Calculated properties

[PBEsol] Hf₂Si₂PI (P4mm), neutral silicon-on-phosphorus antisite defect (SiP), 24-atom cell: DOS near EF (about ±0.4 eV) = 0.299 states/eV per atom